DFT results

HSE06 hybrid DFT gives a Ga vacancy with 3 added H near the amorphous SiO$_2$/amorphous InGaZnO$_4$ interface (a-InGaZnO$_4$ side of interface 1, d = 2.6 Å) (remark: one site in one model; one charge is only metastable; the glass itself may hold the carrier; includes a wider rearrangement of the stack; this method missed its lab check) a transition level above valence band of amorphous InGaZnO4 (+1/0) of -0.31 eV.
HSE06 hybrid DFT predicts that O_i near the a-Al$_2$O$_3$/a-InGaZnO$_4$ interface (distance to interface 1 = 4.4 Å, in a-InGaZnO$_4$, CN(O) = 2 at q = +2, CN(Ga) = 2 and CN(Zn) = 1 at q = -2) (remark: one site in one model; a metastable level; the glass itself may hold the carrier; the defect moves or rebonds away from this site; not converged with the cell's size; this method missed its lab check) has a transition level above valence band of amorphous InGaZnO4 (0/-1) of 1.93 eV, a transition level below conduction band of amorphous InGaZnO4 (0/-1) of 0.69 eV, a transition level above valence band of amorphous Al2O3 (0/-1) of 1.52 eV and a transition level below conduction band of amorphous Al2O3 (0/-1) of 3.92 eV.
TASK predicts that O_i near the a-HfO$_2$/a-InGaZnO$_4$ interface (6.9 Å into amorphous InGaZnO$_4$ from interface 2, bonded to 1 In + 1 O + 1 Zn at charge 0 and to 1 Ga + 3 Zn at charge -2) (remark: one site in one model; a metastable level in HSE06; includes a wider rearrangement of the stack; the same calculation in HSE06 missed its lab check) has a transition level above valence band of amorphous InGaZnO4 (0/-1) of 1.35 eV.